Computed values

Formula & Space group & System & Method & Remark & Result \\
\hline
amorphous Ga-Zn oxide (Ga:Zn = 2:1) & - & O atom (bonded to 2 Ga and 1 Zn; 2.81 Å from the defect) at an O vacancy holding one H (charge -1; as H on metal; the missing O was bonded to 2 Ga and 1 Zn; nearest metals Ga at 1.8 Å, Ga at 1.9 Å, Ga at 3.1 Å, Ga at 3.1 Å and Zn at 3.3 Å) & DFT (r2SCAN) & such values missed their lab check; a learned potential made the glass; metals trap two of the electrons & electric quadrupole coupling constant C_Q of the O-17 nucleus 4.39 MHz; electric field gradient asymmetry parameter 0.64 \\
slab of Si(110) whose top-layer atoms are each capped with one F & - & etch step F2(g) → F (on a further Si) + F (on the site's neighbour Si), with the surface's Si-Si parted (the first reaction of F2 near the Si-Si chain bond of (*Si)(*SiF)2SiF), 1.25 nm² surface cell & transition-state theory on rev-vdW-DF2//r2SCAN+rVV10 & r2SCAN+rVV10 missed its lab check on barriers; a lower path may exist; another bond may react more easily & log₁₀[r(1 Torr, 25 °C)/s⁻¹] for reaction from the gas phase (r per free site) 3.3; log₁₀[r(1 Torr, 250 °C)/s⁻¹] for reaction from the gas phase (r per free site) 3.5; log₁₀[r(1 Torr, 600 °C)/s⁻¹] for reaction from the gas phase (r per free site) 3.7; decadic logarithm of the barrier-crossing rate constant in s⁻¹ from the adsorbed state at 25 °C 11.1 \\
dissociation of adsorbed AlH(CH₃)₂Cl into Al(CH₃)₂Cl* and H* on Al-terminated NiAl(100) & - & - & harmonic transition-state theory on rev-vdW-DF2 & this method missed its lab check on barriers; a bond is so stretched that an adsorbate may be little more than its pieces & log10 kf(200 °C) in s⁻¹ 6.1; log10 kf(300 °C) in s⁻¹ 7.3; log10 kf(400 °C) in s⁻¹ 8.2 \\
a shorted capacitor of polar (Pca21) Hf0.5Zr0.5O2 (111) between Rh(111) electrodes & - & 10 cation planes thick, ordered alloy, fcc Rh strained to fit the film, abrupt single-domain model, polarization counted from cubic fluorite & TASK on r2SCAN+rVV10 geometries & the same calculation in HSE06 missed its lab check & EC − EF at the interface that the polarisation points away from 2.47 eV; electron injection barrier at the electrode to which the polarization points 2.58 eV; hole barrier height for polarization directed away from the interface 2.86 eV; p-type SBH (polarization into the interface) 2.75 eV \\
polar orthorhombic Hf₀.₅Zr₀.₅O₂ (No. 29) with 1.56% of the anions replaced by C and 1.56% of the O sites vacant to balance charge & - & stress-free, single Hf₁₆Zr₁₆CO₆₂ special quasirandom structure, collective polarization reversal through the nonpolar tetragonal intermediate & r2SCAN+rVV10 & this method missed its lab check; real films switch at far lower fields & intrinsic coercive field for forward switching, from the steepest slope of the energy path 10.5 MV/cm; intrinsic coercive field for backward switching, from the steepest slope of the energy path 8.9 MV/cm \\
a-C:H with 36 at.% H (modeled as C₉₆H₅₄) & - & reaction C-C + HBr → C-Br + H-C of one molecule with one C-C bond, average of 2 typical bonds & r2SCAN+rVV10 & barely checked against measurements; the glass is a bond-switching model; probably about 0.2 eV too low, to judge by coupled cluster on molecules; many such bonds gave no path; at some sites the product is barely a minimum & energy of the activated complex relative to the free gas and the bare glass 3.28 eV; E_act with respect to the molecule's most favorable state next to the bond 2.21 eV \\
clean Ru(0001) single-crystal surface & - & ordered monolayer of the thiol C18H38S (R-SH → RS* + ½ H2, R = octadecyl), 3.97 × 10¹⁴ molecules/cm², 1 per cell & r2SCAN+rVV10 on rev-vdW-DF2 geometries & this kind of calculation missed its lab check; such changes were mostly too negative & change in work function after coating (Δφ) -1.53 eV \\
S/Ti(0001) & - & 1.9 S/nm², most stable site & rev-vdW-DF2 & magnetic, but relaxed without spin & largest host-lattice atomic displacement u_max 0.32 Å; elastic strain energy stored in the host lattice 0.28 eV \\
CCCHCHO on the (100) surface of rhodium & - & - & rev-vdW-DF2 & - & nearest-neighbour C_ads–Rh_surf distance 2.01 Å; nearest-neighbour O_ads–Rh_surf distance 2.00 Å; longest C-C bond length in the adsorbate 1.47 Å; r_max(C–H), adsorbate-internal bonds 1.11 Å; C-O bond length of the adsorbed species 1.33 Å \\
single Zr adatom on free-standing graphene with a divacancy whose reconstruction gives three five-membered and three seven-membered rings & - & - & rev-vdW-DF2 on r2SCAN+rVV10 geometries & the same calculation in r2SCAN+rVV10 missed its lab check; a lower state that displaces an atom of the sheet isn't counted & binding strength at the deepest site, measured from the isolated atom (positive if bound) 4.31 eV; ΔE at the most stable site, relative to an adatom on the defect-free sheet -2.15 eV \\
reaction SiH₂I₂* → SiH₂I* + I* on Si-terminated NiSi₂(111) precovered with 1.7 PF₃ per nm² & - & surface cell area 1.15 nm² & harmonic transition-state theory on optB88-vdW//rev-vdW-DF2 & the same calculation in rev-vdW-DF2 missed its lab check on clean surfaces' barriers; an adsorbed state may be short-lived; only an estimate, as no saddle converged & log10 kf(200 °C) in s⁻¹ 11.3; log10 kf(300 °C) in s⁻¹ 11.6; log10 kf(400 °C) in s⁻¹ 11.7; base-10 logarithm of the per-site reverse rate constant in s⁻¹ at 300 °C and unit coverages 0.5 \\
amorphous In-Ga-Zn oxide (In:Ga:Zn = 1:2:1) & - & In atom (with a share of the trapped electrons; neighbours O at 2.10, 2.10, 2.44 and 2.47 Å; nearest metal Ga at 2.66 Å; 1.86 Å from the defect) at an O vacancy (charge 0; the missing O was bonded to 1 In and 2 Ga; nearest metals Ga at 1.6 Å, In at 1.9 Å, Ga at 2.4 Å, Zn at 2.8 Å and In at 3.6 Å) & DFT (r2SCAN) & such values missed their lab check, which had only other elements; a learned potential made the glass & quadrupole coupling constant C_Q of ¹¹⁵In 338 MHz; electric field gradient asymmetry parameter 0.83 \\
bilayer of boron phosphide on WSSe (Se-W-S from the bottom) midway between AbA Ba and AbA Cb stacking & - & sites labeled bottom to top, uppercase for anions and lowercase for cations, strained to the same lattice parameter & HSE06-D3(BJ) on r2SCAN+rVV10 geometries & not checked against measurements; sensitive to the layer spacing, which this method didn't relax & energy difference from the AbA Ba stacking -5.52 meV per unit cell \\
hydroxyl-terminated α-Al₂O₃(0001) (15.3 μ-OH/nm²) & - & band of the O-H stretch of weakly hydrogen-bonded OH bonded to two Al (the highest in wavenumber of 3 such; 2 modes per cell) at the reacting site after the step Ru(dmbd)(CO)3 → Ru(dmbd)(CO)2* + CO (dmbd = 2,3-dimethylbutadiene), cell area 1.4 nm² & rev-vdW-DF2 & not checked against measurements; the product may have lower forms & infrared intensity per cell for polarization perpendicular to the surface 55 km/mol \\
one-third dissociated H₂S monolayer on zinc-blende ZnS(110) (one molecule per surface Zn, fragments SH and H) & - & band of the rock of SH2 bonded to Zn (mixed with the wag of SH2 bonded to Zn; 3 modes per cell) at the reacting site before the step S-H* + MoO2Cl2 → S-MoO2Cl* + HCl, cell area 1.2 nm² & DFT (PBEsol) & not checked against measurements; rough, from few k-points & infrared band strength per cell, summed over the two in-plane axes 35 km/mol \\
rhombohedral Bi₂Se₃ & R-3m, #166 & N in an interstitial position & hybrid DFT (HSE06) & a lower state may be missing; a further charge may be stable; this method missed its lab check & minimum stable charge state -1 e \\
Si₀.₅Ge₀.₅(100)(2×1) with two Cl per dimer (one on each atom) & - & etch step (*Ge)(*Si)GeCl2 + H(g) → (*Si)GeHCl2 + *Ge• (H• breaking the Ge-Ge back bond; once the site has reacted with 1 Cl2), at a site with one Ge that starts bonded to Cl at 2.18, Cl at 2.27, Si at 2.44 and Ge at 2.52 Å, whose 2.52 Å bond breaks, 1.22 nm² cell & HSE06-D3(BJ)//r2SCAN+rVV10 & not checked against measurements; includes the strain of a crowded layer; one random arrangement of the alloy & ΔE_ads prior to reaction (< 0 when bound) -0.03 eV; relative energy of the product at the best site found (separated reactants as zero) -1.87 eV \\
Al2SbAs & P-4m2 & P on Sb's site, an ordered alloy & r2SCAN+rVV10 & - & Bader charge of the P atom in charge state 0 -2.19 e \\
interstitial O near the interface of amorphous HfO2 on monolayer WSe2 & - & 6.8 Å into the amorphous HfO2 from interface 2, bonded to 2 Hf + 1 O at charge 0, bonded to 3 Hf at charge -2, Fermi level at the VBM of monolayer WSe2, against O2 molecules & HISS & one site in one model; its depth differs with its charge; not checked against measurements & E^f (q = -2) 0.48 eV \\
amorphous Ga-Zn-O with Ga:Zn = 1:5 & - & O atom (bonded to 1 Ga and 2 Zn at 1.81 to 2.00 Å), no defects, quench #5 & LAK on r2SCAN geometries & such values missed their lab check; a learned potential made the glass; the sign means little, as η is near 1 & electric quadrupole coupling constant C_Q of the O-17 nucleus -3.65 MHz \\
decomposition of RuF₅* to RuF₄* + F* on Ru/Si-terminated RuSi(110) in the CsCl structure type, preloaded with 10.3 F/nm² & - & surface cell area 0.97 nm² & RPBE//rev-vdW-DF2 & the surface itself rearranges; the layer rearranges into a lower form than its reference; an adsorbed state may be short-lived; the layer has a lower arrangement that the search missed; counts from the reactant's rearranged layer; the top may be too high, as its layer is in a higher form than the reactant's; the search may have missed a lower arrangement of the layer; may include a further rebuilding of the surface; the layer is metastable; no saddle was found on the path & ΔE_max of the proposed path vs. adsorbed reactant 0.12 eV \\
clean Pd(111) single-crystal surface & - & ordered monolayer of the phosphonic acid C12H27O3P (R-PO(OH)2 → RPO3H* + ½ H2, R = dodecyl), 4.36 × 10¹⁴ molecules/cm², 2 per cell & BEEF-vdW on rev-vdW-DF2 geometries & not checked against measurements; r2SCAN+rVV10's magnetism here may be an artefact; without spin, though the layer may be magnetic & energy of reaction per attached molecule starting from the unfunctionalised substrate and the gas (negative if downhill) -1.06 eV \\
HfO2 & Pca21 & interstitial O, net spin 1 μB at charge -1 and 0 μB at charge -2 & hybrid DFT (HSE06) & one charge is never the lowest (negative U); such values missed their lab check & spectral width of the emission at T = 0 K (e⁻ capture, initial q = -1) 0.64 eV \\
AlAs & F-43m & Fe on Al's site at the As core of the 30° Shockley partial, Burgers vector 1/6⟨112⟩, line along ⟨110⟩, glide plane (111), core structure: glide set, with its core atoms paired along the line, one defect per 16.1 Å of line & DFT (r2SCAN) & - & nearest-neighbor distance of Fe in bulk, q = -1 2.45 Å; Löwdin charge of Fe in the bulk, charge state -1 0.98 e; Hirshfeld moment on the Fe atom in the bulk crystal (q = -1) 3.38 μ_B \\